Simulation summary

r2SCAN meta-GGA predicts that monoclinic SrSnGeO₅ (130) [No. 15] (outermost layer 2 O, subsurface O, from the bulk band edges) has an E_vac − E_CBM of 4.2 eV.
Experiment gives PbTe (Fm-3m) an electron affinity of 4.7 eV. r2SCAN+rVV10 gives rock salt PbTe (100) (outermost layer PbTe, subsurface PbTe, from the bulk band edges) an E_vac − E_CBM of 3.8 eV.
r2SCAN+rVV10 gives rhombohedral Mg₃In₂Se₆ (112̄0) [No. 146] (outermost layer Se (out of MgSe), subsurface Mg₂Se (out of Mg₂Se₂) and In₂Se₃, from the bulk band edges) an E_vac − E_CBM of 4.5 eV.
r2SCAN meta-GGA predicts that layered perovskite Rb₂MgF₄ (116) (outermost layer RbF, subsurface half a plane of F and Mg, from the bulk band edges) has an E_vac − E_CBM of -0.3 eV.
HSE06 hybrid DFT gives the (110) surface of Zn2Sn2AsP3 [C2] (ending in half a plane of Zn over P, from the bulk band edges) an E_vac − E_CBM of 3.9 eV.
r2SCAN meta-GGA predicts that tetragonal SrHfO₃ (100) (outermost layer O, subsurface SrHfO, from the bulk band edges) has an E_vac − E_CBM of 1.8 eV.
r2SCAN meta-GGA gives trigonal BiGaTeO₆ (112̄0) [No. 149] (outermost layer 2 O, subsurface O, from the bulk band edges) an E_vac − E_CBM of 4.2 eV.
HSE06 hybrid DFT predicts that beta-Zr₂N₂S (101̄0) (outermost layer half a plane of S, subsurface ZrN, from the bulk band edges) has an E_vac − E_CBM of 4.2 eV.
HSE06 hybrid DFT gives rhombohedral Ca₄MgSe₅ (101̄7) [No. 166] (outermost layer half a plane of Mg, subsurface Se, from the bulk band edges) an E_vac − E_CBM of 2.2 eV.
HSE06 hybrid DFT predicts that cubic ZnAl₂Se₄ (110) [No. 227] (outermost layer half a plane of Se, subsurface half a plane of Al, half a plane of Se and ZnAlSe₂, from the bulk band edges) has an E_vac − E_CBM of 4.4 eV.
r2SCAN meta-GGA predicts that the (101) surface of beta-CdP2 [P43212] (ending in Cd (out of CdP) over P (out of CdP) and P, from the bulk band edges) has an E_vac − E_CBM of 3.5 eV.
r2SCAN+U gives monoclinic Mg₃MnO₂(BO₃)₂ (100) [No. 12] (outermost layer O, subsurface Mg, O and B, from the bulk band edges) an E_vac − E_CBM of 5.1 eV.
HSE06 hybrid DFT predicts that monoclinic AgGaTeS (221) [No. 9] (outermost layer AgS, subsurface AgGa₂Te₂S, from the bulk band edges) has an E_vac − E_CBM of 4.1 eV.
r2SCAN+rVV10 predicts that the (102) surface of Cd2SeS [I-42d] (ending in Cd2SeS over Cd2SeS, from the bulk band edges) has an E_vac − E_CBM of 4.9 eV.
r2SCAN meta-GGA gives tetragonal CuGaAl₄Se₈ (001) [No. 111] (outermost layer half a plane of Cu, subsurface 2 Se, from the bulk band edges) an E_vac − E_CBM of 4.0 eV.
r2SCAN meta-GGA gives monoclinic CdZn₂S₃ (331̄) [No. 9] (outermost layer CdZn₂S₃, subsurface CdZn₂S₃, from the bulk band edges) an E_vac − E_CBM of 4.1 eV.
HSE06 hybrid DFT gives double perovskite NaNd₂IrO₆ (001) (outermost layer 2 O, subsurface NaIr, from the bulk band edges) (remark: 4f levels left out) an E_vac − E_CBM of 4.2 eV.
HSE06 hybrid DFT predicts that monoclinic CuAlSeS (110) [No. 9] (outermost layer Se, subsurface Al, from the bulk band edges) has an E_vac − E_CBM of 3.5 eV.
HSE06 hybrid DFT gives monoclinic Lu₆Ge₄O₁₇ (001) [No. 13] (outermost layer Lu, subsurface O and O, from the bulk band edges) an E_vac − E_CBM of 1.0 eV.
HSE06 hybrid DFT predicts that orthorhombic KY₂CuS₄ (001) [No. 63] (outermost layer KCuS, subsurface S, from the bulk band edges) has an E_vac − E_CBM of 3.1 eV.
HSE06 hybrid DFT predicts that monoclinic RhSi₃P₃ (100) [No. 4] (outermost layer half a plane of Si, subsurface Si₂P, from the bulk band edges) has an E_vac − E_CBM of 4.0 eV.
HSE06 hybrid DFT predicts that the (0001) surface of YAgTeS [R-3m] (ending in Ag over Te, from the bulk band edges) has an E_vac − E_CBM of 2.8 eV.
r2SCAN meta-GGA gives the (001) surface of BaB4O7 [Pnma] (ending in BaB2O3 (out of BaB4O3) over 2 B (out of BaB4O3), 4 O, 4 O, BaB4O3 and BaB4O3, from the bulk band edges) an E_vac − E_CBM of -1.6 eV.
r2SCAN+rVV10 predicts that monoclinic HgCd₂Te₃ (101) [No. 9] (outermost layer HgCd₂Te₃, subsurface HgCd₂Te₃, from the bulk band edges) has an E_vac − E_CBM of 4.8 eV.
r2SCAN meta-GGA gives orthorhombic CuInSeS (110) [No. 24] (outermost layer S, subsurface CuIn, from the bulk band edges) an E_vac − E_CBM of 4.9 eV.
r2SCAN meta-GGA gives triclinic Hf₇ZrO₁₆ (113̄) [No. 2] (outermost layer 4 O, subsurface 4 O and 4 O, from the bulk band edges) an E_vac − E_CBM of 2.7 eV.
HSE06 hybrid DFT predicts that M'-LuTaO₄ (010) [No. 13] (outermost layer 2 O, subsurface Lu, from the bulk band edges) has an E_vac − E_CBM of 3.1 eV.
r2SCAN+rVV10 predicts that tetragonal Cu₂MgSnTe₄ (110) [No. 82] (outermost layer half a plane of Te, subsurface Te and CuSn, from the bulk band edges) has an E_vac − E_CBM of 4.8 eV.
r2SCAN meta-GGA predicts that monoclinic BaSc₂Si₃O₁₀ (130) [No. 11] (outermost layer O, subsurface O and O, from the bulk band edges) has an E_vac − E_CBM of 2.2 eV.
r2SCAN meta-GGA predicts that monoclinic KBiP₂S₆ (100) [No. 4] (outermost layer S, subsurface S, from the bulk band edges) has an E_vac − E_CBM of 3.6 eV.
r2SCAN+rVV10 gives hexagonal Ba₅Sb₃ (0001) [No. 193] (outermost layer half a plane of Ba, subsurface Ba₃Sb₃, from the bulk band edges) an E_vac − E_CBM of 1.8 eV.
r2SCAN+rVV10 predicts that the (103) surface of Sr4As2O [I4/mmm] (ending in half a plane of Sr over As, from the bulk band edges) has an E_vac − E_CBM of 0.5 eV.